We ran LAK on r2SCAN geometries on an O atom (bonded to 3 In and 1 Zn at 2.07 to 2.46 Å) in amorphous In-Zn oxide (In:Zn = 5:1) (defect-free, quenched sample 3) (remark: such values missed their lab check; a learned potential made the glass; the sign means little, as η is near 1) and found that its C_Q (e²qQ/h) of ¹⁷O is -2.80 MHz.

We ran ωB97M-V/SMD//B3LYP-D4 on the aqueous cleavage of the Si-C bond of Si(OH)3-C6H5 (a cluster model of a low-k film, as made or after a plasma) by F⁻ (3 further explicit waters, etchant at 1 mol/L, associative path) (remark: this method missed its lab check) and found that its ΔE‡_elec(gas) contribution to ΔG‡ (25 °C) is -10.4 kJ/mol, its continuum solvation contribution to the Gibbs energy of activation at 25 °C is 80.5 kJ/mol, its zero-point energy contribution to the Gibbs free energy of activation at 25 °C is 5.6 kJ/mol, its thermal enthalpy term ΔH‡_therm of the Gibbs energy of activation at 25 °C is -5.0 kJ/mol and its −TΔS‡ at 25 °C is 65.2 kJ/mol.

We ran DLPNO-CCSD(T)/CBS//B3LYP-D4 plus ωB97M-V/SMD solvation on the aqueous oxidation of the Si-H bond of Si(SiH3)(NH2)(OH)-H (a cluster model of silicon with nitrogen) by HO2⁻ (stepwise oxidation mechanism, 3 additional explicit waters, etchant concentration 1 mol/L) (remark: this method missed its lab check; probably overstates the barrier, as another protonated group would leave first; B3LYP-D4 and ωB97M-V disagree, so the saddle may be misplaced) and found that its free energy of activation ΔG_act (25 °C, max. rise from reactants or any prior minimum, even off-path) is 46.5 kJ/mol and its per-bond log10 TST rate (rate in s⁻¹) for 1 M etchant at T = 25 °C is 4.6.

We ran ωB97M-V/C-PCM//B3LYP-D4 on Si–N bond cleavage in SiF3-N(SiH3)2 (silicon nitride cluster model) via acid hydrolysis with aqueous H3O⁺ (1 extra explicit H2O, etchant concentration 1 mol/L, stepwise via adduct) (remark: this method missed its lab check; with so few waters the separated reactants lie too high, so the etchant seems too reactive) and found that its Gibbs free energy of the product complex relative to the separated reactants at 25 °C is -19.3 kJ/mol.

We ran r²SCAN on the (La_Hf–N_O) defect complex in HfO2 (space group Pca2_1, No. 29) (charge +2, at a 3-fold site of O, C1 symmetry, local vibrational mode: the only one, mainly a stretch of O-N) and found that its fraction of the mode's kinetic energy localized on the defect's N atom is 0.59, its modal KE fraction (O neighbour, 1.45 Å from defect N) is 0.32 and its modal KE fraction (O neighbour, 1.48 Å from defect N) is 0.08.

When the transition state of the gas-phase protolysis Ir(EtCp)(CO)2 + CH3OH → Ir(CH3O)(CO)2 + EtCpH (singlet path; EtCpH: 1-ethylcyclopentadiene) is calculated with ωB97X-D3(BJ), the imaginary-mode wavenumber (magnitude) is 889 cm-1 and the Hirshfeld group charge Q of the atoms originating from the first reactant is 0.05 e.

When the reaction SiH3CH3* → CH3* + SiH3* on Ru/Si-terminated CsCl-type RuSi(110) precovered with 8.2 CH3 per nm² (slab cell with a surface area of 0.97 nm²) is calculated with RPBE//rev-vdW-DF2 (remark: the saddle has no imaginary mode on a rigid slab; the surface itself rearranges; the layer rearranges into a higher form than its reference, and a lower one may exist; the saddle is mainly another motion than the bond's breaking), the E_TS − E(gas-phase reactant) is 3.48 eV and the ΔΔE_TS (covered − clean, each vs. gas phase) is 2.88 eV.

When an In atom (bonded to 5 O; 2.95 Å from the defect) at an O vacancy (charge +2; the missing O was bonded to 2 In and 2 Zn; nearest metals Zn at 2.3 Å, Zn at 2.3 Å, In at 2.7 Å, In at 3.0 Å and Zn at 3.0 Å) in amorphous In-Zn oxide (In:Zn = 1:2) is calculated with r²SCAN (remark: such values missed their lab check, which had only other elements; a learned potential made the glass), the nuclear quadrupole interaction constant C_Q(¹¹⁵In) is -146 MHz and the electric-field-gradient (EFG) asymmetry η is 0.75.

When a regular Ga-O bond near the interface of SiO2 on the polar faces of GaN (0.0 Å into the GaN from interface 1, the Ga face, (0001), of GaN against SiO2, total charge 0, reaction: among the atoms of Ga-O + HF, a step that breaks Ga-O, Ga-F and O-H and forms Ga-F, Ga-O and O-H) is calculated with r²SCAN (remark: one path at one site in one model; a more direct path may be much lower; may include a change elsewhere in the stack; not checked against measurements), the TS energy referenced to the separated reactants, neutral site and gas-phase HF is -0.64 eV.

We ran optB88-vdW//rev-vdW-DF2 on the reaction IrCl(CO)3* + Al* → Ir(CO)3* + AlCl* on Al/Ir-terminated IrAl(110) precovered with 3.9 Al per nm² (1.02 nm² cell) (remark: the same calculation in rev-vdW-DF2 missed its lab check on clean surfaces' barriers; an adsorbed state may be short-lived; it may split as it lands; only an estimate, as no saddle converged; the top lies below the separated reactants or products) and found that its activation energy E_a (reference: reactants adsorbed separately) is -0.16 eV.

When an In atom (bonded to 6 O; to 5 O without the defect; 3.99 Å from the defect) at an O vacancy holding one H (charge -1; as H on metal; the missing O was bonded to 3 In and 1 Ga; nearest metals Ga at 1.8 Å, In at 2.2 Å, In at 2.4 Å, In at 2.7 Å and Ga at 2.8 Å) in amorphous In-Ga oxide (In:Ga = 1:2) is calculated with HSE06 on r2SCAN geometries (remark: such values missed their lab check, which had only other elements; a learned potential made the glass; metals trap two of the electrons, and in HSE06 such forms are almost never as stable as charge +1; includes a lasting rearrangement of the glass), the nuclear quadrupole interaction constant C_Q(¹¹⁵In) is 81 MHz.

When the ligand-exchange pathway from MoO2Br2 + GeH4 to MoH(O)2Br + GeH3Br in the gas phase is calculated with transition-state theory with Eckart tunneling on ωB97M-V//ωB97X-D3(BJ) (remark: not checked against measurements), the common logarithm of the high-pressure limiting rate coefficient in cm³ molecule⁻¹ s⁻¹ at 100 °C is -30.6, the common logarithm of the high-pressure limiting rate coefficient in cm³ molecule⁻¹ s⁻¹ at 200 °C is -26.9, the common logarithm of the high-pressure limiting rate coefficient in cm³ molecule⁻¹ s⁻¹ at 300 °C is -24.5 and the common logarithm of the high-pressure limiting rate coefficient in cm³ molecule⁻¹ s⁻¹ at 400 °C is -22.8.

We ran r2SCAN+rVV10 on initially bare bixbyite Y2O3(111), after replacing 9.3 O per nm² by S (1.94 nm² cell) (remark: a rebuilt layer, which a real surface needn't reach) and found that its mean Bader charge before modification of surface Y bonded to 1 S of the added atoms is 2.20 e, its mean net atomic charge (Bader) after modification, surface Y with 1 added S neighbours is 2.17 e, its mean d(Y–O) of intact back bonds, pre-modification, surface Y receiving 1 added S is 2.272 Å and its avg. Y-O back bond length, modified surface, intact bonds, surface Y with 1 added S is 2.286 Å.

We ran r2SCAN+rVV10 on the band of the rock of SiH2 bonded to two O (mixed with the skeletal bend at SiH2 bonded to two O; one mode per cell) at the reacting site after the step O-H* + O-SiH2(NEt2)* → (O)2SiH2* + HNEt2 (earlier: SiH2(NEt2)2 binds at O-H and loses NEt2 as HNEt2) on amorphous InGaZnO4 surface with 6.9 OH groups per nm² (1.2 nm² per periodic cell) (remark: not checked against measurements; one small patch, and a learned potential made the glass; the product may have lower forms) and found that its out-of-plane IR intensity per cell is 28 km/mol.

We ran RPBE-D3//r2SCAN+rVV10 on NH2/rutile SnO2(110), hydroxylated (terminal OH: 4.7 nm⁻², bridging OH: 4.7 nm⁻²) (molecular adsorption, coverage 0.78 nm⁻²) (remark: not checked against measurements; depends on the slab's thickness; at best metastable, as a reacted form is lower in r2SCAN+rVV10) and found that its adsorption energy (negative if bound) is -0.40 eV.

When a surface Zr atom (bonded to 6 O, and to N of the adsorbate; 1.4 Å below the adsorbate-free surface's top heavy atom; one of 2 alike) beside intact adsorbed benzotriazole on pristine monoclinic ZrO2(-111) (adsorption density 0.75 nm⁻²) is calculated with r2SCAN ΔSCF on r2SCAN+rVV10 geometries (remark: its lab check passed, but had no case like this; less sure for a transition metal in a compound), the XPS chemical shift of Zr 3d5/2 from the substrate component is 0.07 eV, the initial-state term of ΔE_B(Zr 3d5/2) relative to the substrate line is 0.04 eV and the relaxation contribution to the Zr 3d5/2 chemical shift with respect to the substrate peak is 0.03 eV.

When the (Be_B–C_B) defect complex in h-BN (space group P6_3/mmc, No. 194) (at the measured lattice, charge -1, spin 1/2, about Cs symmetry, nucleus: N with 1 C at 1.36 Å, 1 B at 1.41 Å and 1 Be at 1.56 Å, 1.36 Å from the atom with the most spin) is calculated with r2SCAN on HSE06 geometries (remark: in a test radical the isotropic part was over 25% off the all-electron value), the isotropic part of the nitrogen-14 hyperfine tensor is -4.87 MHz and the dipolar hyperfine coupling T of ¹⁴N (A∥ = A_iso + 2T) is 1.28 MHz.

When a free-standing (101) film of 6 cation layers cut from tetragonal (P42/nmc) HfO2 (indexed on a 3.6 × 3.6 × 5.2 Å cell, with 2 H2O taken up on each face, doped with 2 Al for Hf and 1 O vacancy per 45 Å² cell, dopants in the outermost cation layer at the face with the lower vacuum level before doping) is calculated with one-shot HSE06 on r2SCAN+rVV10 orbitals and geometries (remark: not checked against measurements; includes the doped film's leaving its phase), the Al solution energy referenced to α-Al2O3 and m-HfO2 is -0.031 eV per Al.

We ran GGA-PBEsol on a cluster of 3 Sn atoms on W(110) precovered with 0.5 ML of O at threefold sites in a (2×1) pattern (no reaction with the surface) (remark: the same calculation in r2SCAN+rVV10 missed its lab check) and found that its E(heaped or upright) − E(flat-lying) is 0.83 eV.

We ran PBE0-D3(BJ)/SMD//B3LYP-D4 on the aqueous cleavage of the Ge-O bond of GeF3-OSi(OH)3 (a cluster model of a silicate of Ge) by HCl (3 further explicit waters, etchant at 1 mol/L, its parts already together, associative path) (remark: this method missed its lab check) and found that its largest free energy barrier at 25 °C measured from the reactants or any preceding minimum is 26.7 kJ/mol and its base-10 logarithm of the per-bond Eyring rate in s⁻¹ at 25 °C and a pre-associated etchant concentration of 1 mol L⁻¹ is 8.1.

When an unsupported (0001) nanosheet of 6 cation layers taken from the wurtzite polymorph of GaN (P6_3mc) (2×2 slab, positive and negative faces covered with OH⁻ and H⁺, respectively, at 1 per 35 Å² each) is calculated with r2SCAN+rVV10 (remark: not checked against measurements; without spin, though a triplet is lower in r2SCAN+rVV10; it may have no barrier to the lower form; only metastable), the CN_eff (cation layer 1 from the polarization's positive face) is 3.4, the CN_eff (cation layer 2 from the polarization's positive face) is 3.8, the CN_eff (cation layer 3 from the polarization's positive face) is 4.0, the CN_eff (cation layer 4 from the polarization's positive face) is 4.0, the CN_eff (cation layer 5 from the polarization's positive face) is 4.0 and the CN_eff (cation layer 6 from the polarization's positive face) is 3.8.

When Sb_Hf in ordered Hf0.5Zr0.5O2 (space group Pc, No. 7) (net magnetization 0 μB (q = -3), 1 μB (q = -4), metastable geometry for q = -4) is calculated with HSE (remark: one charge is never the lowest (negative U); the same atoms are lower as another defect; such values missed their lab check), the Franck–Condon energy E_FC in final charge state -3, from the ground-state geometry of initial charge state -4 is 1.52 eV, the Huang–Rhys factor for lattice relaxation after the charge-state change -4 → -3, evaluated in charge state -3 is 50, the accepting-mode phonon energy ħΩ for charge state -3, along the -3/-4 configuration coordinate is 26 meV and the accepting-mode phonon energy ħΩ for charge state -4, along the -3/-4 configuration coordinate is 25 meV.

We ran r2SCAN ΔSCF on r2SCAN+rVV10 geometries on a C atom (bonded to 3 H and C; one of 2 alike) of intact adsorbed acetylacetone (enol) on bare Si0.5Ge0.5(100), with buckled dimers (p(2×2)) (coverage 0.82 per nm²) (remark: one random arrangement of the alloy) and found that its C 1s binding energy (referenced to the vacuum level of the adsorbate-free surface, calibrated to one measured line) is 289.63 eV.

We ran PBEsol on rescaled r2SCAN geometries on a single O atom inserted into amorphous W50Si20N30 (one simulation cell, top saddle of the lowest-energy percolating diffusion path, with Si at 1.67 Å and W at 2.08, 2.09, 2.58 Å, ZPE neglected) (remark: not checked against measurements; for H in metallic glasses such barriers are mostly above the measured ones; a learned potential made the glass) and found that its per-atom activation energy of the permeation coefficient with spin-triplet O2 gas as the reference is -0.63 eV and its activation energy for diffusion is 2.30 eV.

We ran r²SCAN on one impact of a neutral 50 eV Ar atom on Si(100)-(2×1), with one F on each dimer atom (incident at 55° from the normal, on a line that passes 1.84 Å from F 1.5 Å above the top and 1.23 Å from F 1.5 Å above the top, slab at 0 K, at the moment of the greatest force on the projectile) (remark: not checked against measurements; one trajectory, not a mean) and found that its potential energy referenced to the undisturbed surface and a distant projectile is 12.17 eV.

When the transition state of the gas-phase protolysis MoO2(acac)2 + N2H4 → MoO2(NH2NH)(acac) + Hacac (singlet path; Hacac: acetylacetone (enol), acac: acetylacetonate) is calculated with ωB97X-D3(BJ), the r_Mo–O (breaking bond) is 2.31 Å, the bond order (Mayer) of the Mo–O bond undergoing cleavage is 0.25, the r_H–N (breaking bond) is 1.65 Å, the bond order (Mayer) of the H–N bond undergoing cleavage is 0.19, the r(Mo–N) for the bond being formed is 2.02 Å and the Mayer bond order (MBO) of the Mo–N bond being formed is 0.97.

We ran r2SCAN+rVV10 on a freestanding (111)-oriented cubic fluorite CeO2 (Fm-3m) film 5 cation layers thick (1 O replaced by 2 Cl apiece on each surface per 51 Å² cell) (remark: not checked against measurements; the k-mesh can miss a band edge) and found that its average bulk-based EA of the two surfaces is 5.92 eV.

We ran HSE06 ΔSCF on r2SCAN geometries on Li on Ga's site next to Ti on Ga's site in β-Ga2O3 (space group C2/m) (charge -1, on the Ga site with 6 O at 1.94 to 2.07 Å, atom: O with 1 Ti at 1.79 Å, 1 Ga at 1.84 Å and 1 Li at 2.21 Å, 1.8 Å from the defect) (remark: such values missed their lab check) and found that its O 1s binding energy shift with respect to the corresponding site in the pristine bulk is -0.43 eV and its ΔE_B(O 1s) relative to the perfect-crystal O site average is -0.66 eV.

We ran GGA-PBEsol on the band of the skeletal bend at N bonded to two C and Ge (mixed with the motion of the slab's own bonds; skeletal bend at Ge bonded to three Ge and N; the lower in wavenumber of 2 such; one mode per cell) at the reacting site after the step Ge-H* + Hf(NEtMe)4 → Ge-NEtMe* + HfH(NEtMe)3 on H-terminated Ge(100)-(2×1) (one H per dimer atom) (1.3 nm² per periodic cell) (remark: not checked against measurements; the product may have lower forms) and found that its out-of-plane IR intensity per cell is 0.0 km/mol.

We ran binary-encounter-Bethe (BEB) theory on G0W0 levels//ωB97X-D3(BJ) on gaseous SiMe2(iBu) (name: isobutyldimethylsilicon) (remark: not checked against measurements) and found that its total cross section for ionization by electron impact at 8 eV is 0.115 Å², its total cross section for ionization by electron impact at 10 eV is 0.493 Å², its total cross section for ionization by electron impact at 12 eV is 1.17 Å², its total cross section for ionization by electron impact at 15 eV is 3.46 Å², its total cross section for ionization by electron impact at 20 eV is 8.77 Å² and its total cross section for ionization by electron impact at 30 eV is 16.1 Å².

When an O atom (bonded to 4 Zn; 3.10 Å from the defect) at an O vacancy holding one H (charge +1; as H on metal; the missing O was bonded to 1 In and 2 Zn; nearest metals Zn at 1.9 Å, Zn at 2.0 Å, In at 2.3 Å, Zn at 2.8 Å and Zn at 3.1 Å) in amorphous In-Ga-Zn oxide (In:Ga:Zn = 5:1:6) is calculated with r²SCAN (remark: such values missed their lab check; a learned potential made the glass; includes a lasting rearrangement of the glass), the C_Q (e²qQ/h) of ¹⁷O is -2.21 MHz and the electric-field-gradient (EFG) asymmetry η is 0.46.

When Mo(NH3)P(PF3)3/β-Mo2N(001) (mixed Mo/N termination) is calculated with rev-vdW-DF2 (remark: some starts fell apart, so it may be short-lived), the minimum adsorbate–surface Mo–N distance is 2.27 Å, the minimum Mo(ads)-Mo(surf) bond distance is 2.89 Å, the minimum adsorbate–surface F–Mo distance is 2.29 Å, the minimum adsorbate–surface P–Mo distance is 2.51 Å, the d_max(Mo-P) within the adsorbate is 2.71 Å and the d_max(F-P) within the adsorbate is 1.70 Å.